At the PBEsol level, Hf4PbGeAs6 (space group I-42m) shows a cell volume per atom of 19.3 Å^3/atom.